Computed values

δ-MoN in P63mc, C substituting for N (site 2 of 2), 1 in 16 / DFT (PBE) / energy of substitution 0.8 eV
LiCaAlF6 in P312, (11-20) surface plane, 7.5 Å film / PBE0@PBE / calculated band gap Eg 9.2 eV [measured: bulk LiCaAlF6 (Li2ZrF6 type, P-31c): band gap = 12.65 eV]
Ga2AlAs3 in Imm2, (010) surface plane, 12.2 Å film / PBEsol+D3(BJ) / electron affinity χ 4.2 eV
Sc2AlN3 in Immm, Hg substitutional on Al (HgAl), under -1.5% of biaxial strain in the (001) plane ({110} on the underlying cubic axes), 1 in 5 / mBJ (remark: doubtful) / total magnetization of the cell 1 μB